First-principles data

[r2SCAN+rVV10 on rescaled r2SCAN geometries] RuSi (No. 221), He bound to the Ru vacancy (remark: not checked against measurements): log10 of the vacancies per host atom needed to trap half of the He (100 °C) = -59.0, log10 of the vacancies per host atom needed to trap half of the He (400 °C) = -32.4, log10 of the vacancies per host atom needed to trap half of the He (800 °C) = -20.1
[rev-vdW-DF2] reaction HfHCpCl2* → HfHCl2* + (Cp)* on Hf/N-terminated HfN(100) (remark: DFT didn't follow the whole path): Hf-C distance in the transition state (breaking bond) = 2.43 Å, magnitude of the transition state's imaginary frequency (rigid slab) = 89 cm-1, net Bader charge on the adsorbate in the transition state = -1.07 e, zero-point correction to the forward barrier = -0.10 eV
[PBEsol on HSE06 geometries] α-Al2O3 (R-3c), Os on Al's site, charge +3, spin 1, about C1 symmetry, nucleus: O with 1 Os at 1.83 Å and 3 Al at 1.93 to 2.17 Å, 1.83 Å from the atom with the most spin (remark: the sign means little, as η is near 1): quadrupole coupling eQVzz/h of ¹⁷O = -2.39 MHz
[harmonic transition-state theory on RPBE//rev-vdW-DF2] the reaction COOH* → COH* + O* on Rh(100): log10 of the forward rate constant in s⁻¹ (200 °C) = 2.6, log10 of the forward rate constant in s⁻¹ (300 °C) = 4.5, log10 of the forward rate constant in s⁻¹ (400 °C) = 5.8, log10 of the backward rate constant in s⁻¹ (300 °C, per site at unit coverages) = 3.8
[r2SCAN+rVV10 on r2SCAN geometries] additional rhodium atom in the amorphous Nb₂O₅ matrix, averaged over the lowest-energy site in each cell (remark: not checked against measurements; a learned potential made the glass): transition level above valence band (+3/+1) = 2.02 eV, transition level above valence band (+1/-1) = 2.72 eV
[r²SCAN] Mo diffusion along the (10-13)[1-210] symmetric tilt grain boundary in hcp Ru (remark: this method missed its lab check): migration barrier of the pair of substitutional Mo and a vacancy on Ru sites (along [1-210]) = 1.26 eV, migration barrier of the pair of substitutional Mo and a vacancy on Ru sites (along [30-3-2]) = 2.80 eV
[RPBE at r2SCAN's lattice] 4H-SiC (No. 186), defect pair of antisite carbon on the silicon sublattice and a vanadium substitutional on silicon, 4H polytype, charge 0, C1 symmetry, local vibrational mode: the highest of 6, mostly of atoms other than the defect's C, in a phonon gap (remark: its lab check passed, but had no case like this): harmonic wavenumber (96-site cell, one k-point) = 718 cm-1
[rev-vdW-DF2] SiHI₂ adsorbate on the Si-terminated (011) surface of PtSi (axis setting b < a < c) precovered with 17.7 Pt atoms per nm², periodic surface cell of 1.58 square nanometres (remark: this method missed its lab check on clean surfaces; a pose with a barely broken bond is lower; an adsorbed state may be short-lived): formation energy (against HI(g), SiH4(g) and H2(g)) = -3.47 eV, change in adsorption energy from the clean surface (positive if weaker) = -0.83 eV
[r²SCAN] amorphous oxide of In and Ga in the atomic ratio 2:1, O atom (bonded to 2 In and 1 Ga; 3.25 Å from the defect) at an O vacancy (charge 0; the missing O was bonded to 3 In; nearest metals In at 1.6 Å, In at 1.9 Å, In at 2.3 Å, In at 3.3 Å and In at 3.5 Å) (remark: not checked against measurements; a learned potential made the glass; with the core hole its sign may differ): initial-state O 1s binding-energy shift (relative to its element's mean in the defect-free film) = -0.76 eV, initial-state O 1s binding-energy shift (relative to the same atom without the defect) = -0.05 eV
[HSE06 on r2SCAN geometries] amorphous oxide of In and Zn in the atomic ratio 1:2, Zn atom (bonded to 4 O; 3.12 Å from the defect) at an O vacancy (charge 0; the missing O was bonded to 4 Zn; nearest metals Zn at 1.4 Å, Zn at 1.6 Å, Zn at 1.7 Å, Zn at 2.3 Å and Zn at 3.1 Å) (remark: such values missed their lab check; a learned potential made the glass; the sign means little, as η is near 1): quadrupole coupling C_Q of ⁶⁷Zn = -13.7 MHz
[RPBE on r2SCAN geometries] Y at an Cu site in a-Cu₅₀Zr₅₀, averaged over sites (remark: not checked against measurements; a learned potential made the glass; some hops differ from the host atom's; only 1 site gave a value; sites were chosen for an easy hop of the host's atom): binding energy to a neighbouring Cu vacancy (positive if they attract) = -0.35 eV
[rev-vdW-DF2] Al(N(CH3)2)2(acac) adsorbed on Al/Cu-terminated η2-CuAl(001) (axes b < c < a), acac: acetylacetonate: shortest bond from adsorbate Al to surface Al = 2.96 Å, shortest bond from adsorbate O to surface Al = 1.81 Å, shortest bond from adsorbate C to surface Al = 2.15 Å, shortest bond from adsorbate N to surface Al = 1.97 Å, longest C-C bond length within the adsorbate = 1.52 Å, longest Al-O bond length within the adsorbate = 1.93 Å
[LAK on r2SCAN geometries] amorphous Ga-Zn oxide (Ga:Zn = 1:2), O atom (bonded to 1 Ga and 2 Zn; 2.73 Å from the defect) at an O vacancy holding one H (charge -1; as H on metal; the missing O was bonded to 1 Ga and 3 Zn; nearest metals Zn at 1.8 Å, Zn at 1.9 Å, Ga at 2.3 Å, Zn at 2.4 Å and Zn at 3.3 Å) (remark: such values missed their lab check; a learned potential made the glass; metals trap two of the electrons, and in HSE06 such forms are almost never as stable as charge +1; includes a lasting rearrangement of the glass): quadrupole coupling C_Q of ¹⁷O = 4.60 MHz
[HSE] rutile SnO2 (P42/mnm), W on Sn's site, charge +1, spin 1/2, about D2h symmetry, nucleus: Sn with 6 O at 2.05 to 2.10 Å, 3.22 Å from the atom with the most spin, mean of 2 alike (remark: sensitive to the k-mesh; the isotropic part lacks core polarization): isotropic ¹¹⁹Sn hyperfine coupling a = -1237 MHz, axial ¹¹⁹Sn hyperfine coupling b (A∥ = a + 2b) = -17.3 MHz
[rev-vdW-DF2//r2SCAN+rVV10] bare InP(110) facet, reaction SiH3(NiPr2) → SiH3* + NiPr2* (dissociative adsorption), 1.47 nm² simulation cell (remark: r2SCAN+rVV10 missed its lab check on barriers; a lower path may exist): activation barrier (from the adsorbed state) = 1.17 eV, transition-state energy (relative to the separated reactants) = 0.47 eV, reverse barrier = 0.73 eV, overall barrier (largest rise from any state to a later one) = 1.17 eV
[RPBE//r2SCAN+rVV10] otherwise bare Ge(001)-(2×1), reaction GeCl3* → GeCl2* + Cl* (decomposition of an adsorbed fragment; the group's Cl moves to a surface Ge atom that is two bonds from its site, and its Ge atom bonds to a surface Ge atom that is bonded to its site) at neighbouring atoms of two dimers in one row (Ge-GeCl3 and Ge-Cl), 2.56 nm² simulation cell (remark: not checked against measurements; other bonds change too; the surface rearranged as it relaxed): reaction energy = 0.27 eV
[r2SCAN-D4/SMD//B3LYP-D4] aqueous Sn(OH)₃-OSn(OH)₃ + H₃PO₄ reaction (Sn–O cleavage, SnO₂ cluster model), no further explicit waters, etchant at 1 mol/L, an alternative to the lowest path found, a path on which the metal first binds the new group (remark: this method missed its lab check; the metal has fewer neighbors than in many solids, so may react far more easily than its film; the metal may hold too few waters; ωB97M-V's barriers on metals are below measured ones; forms with a further bridge, which can be much lower, were left out): Gibbs energy barrier at 25 °C (largest rise from the reactants or any minimum reached first) = 43.9 kJ/mol
[DD-r2SCAN] monoclinic HfO₂ (No. 14), defect pair of a strontium substitutional on hafnium and lithium in an interstitial position, total magnetic moment 1 μB for q = 0 and 0 μB for q = -1, metastable configuration at q = -1 (remark: one charge is never the lowest (negative U); such values missed their lab check): effective phonon energy (charge 0, along the 0/-1 configuration coordinate) = 23 meV, relaxation energy (charge -1, from the geometry of charge 0) = 1.70 eV, Huang Rhys factor (charge -1, from the geometry of charge 0) = 62, effective phonon energy (charge -1, along the 0/-1 configuration coordinate) = 24 meV, emission width at 0 K (electron capture at charge 0) = 0.57 eV
[optB88-vdW//rev-vdW-DF2] AlH2(iPr-amd) adsorbed on Al/Ni-terminated NiAl(110), iPr-amd: N,N'-diisopropylacetamidinate (remark: the same calculation in rev-vdW-DF2 missed its lab check on binding energies): harmonic free energy of adsorption at 10 Pa (400 °C) = -0.28 eV
[HSE06 ΔSCF] Al2O3 on 4H-SiC(0001), O atom (bonded to 4 Al at 1.85 to 2.27 Å; 2.4 Å from the defect's centre; 2.2 Å into the amorphous Al2O3 from the interface at the C face (000-1) of 4H-SiC) at an O vacancy (charge +2; 2.1 Å into the amorphous Al2O3 from the interface at the C face (000-1) of 4H-SiC) in a stack (remark: atoms' shifts narrowly missed their lab check; one small model of the interface; includes a wider rearrangement of the stack): core-level O 1s binding-energy shift (relative to the same atom without the defect) = 1.64 eV
[rev-vdW-DF2 with HSE06 band edges] WO3 (P21/c), interstitial Ar, with the pure elements as reservoirs (remark: a lower state may be missing; not checked against measurements): formation energy with Fermi level in mid gap = 2.37 eV, most stable charge with Fermi level in mid gap = 0.00 e
[B3LYP-D4/C-PCM with no outer waters] [Mn(HNO₃)(OH)(H₂O)₄]²⁺(aq), octahedral, quintet, ligand bound by 1 O, protonated at O; ligand, in any protonation state: nitrate: O-H bond length of the most positive H = 0.975 Å, zero-point energy = 367.9 kJ/mol, coordination number of Mn = 6
[r2SCAN-D4/SMD//B3LYP-D4] the aqueous reaction H2O + Hf(OH)3(OHfF2(OH)) → HfF2(OH)2 + Hf(OH)4, undissociated molecules at 1 mol/L in pure water, no explicit solvent (remark: checked against only a few measurements): Gibbs energy of reaction at 25 °C = 7.0 kJ/mol
[DFT-LDA] (B, Ta) co-doped rutile TiO₂ with 1 B and 1 Ta on Ti sites in 16 formula units, stress-free P1 cell, most stable atomic arrangement found, axes from the ideal rutile unit cell (a ≤ b) (remark: not checked against measurements; the rutile cell can't hold a distortion that may lower it; the cell is polar, so this may be a frozen ferroelectric's response; undoped rutile TiO2 comes out much too soft; includes local shifts around the defects): ionic polarization from formal charges = 16.6 μC/cm²